DFT results

DFT-r2SCAN predicts that CuPtPdLa2 in P2_1/m, monoclinic has a N(E_F) including spin-orbit coupling of 0.56 per eV per atom.
r²SCAN+rVV10 gives europium(III) iodide in Cmcm, orthorhombic a N(E_F) including spin-orbit coupling of 1.23 per eV per atom.
r²SCAN+rVV10 gives KAg3VTe4 in R3m a N(E_F) including spin-orbit coupling of 0.34 per eV per atom.
DFT-r2SCAN predicts that Sn3Nb2Sc4C3 in C2/c, monoclinic has a N(E_F) including spin-orbit coupling of 0.37 per eV per atom.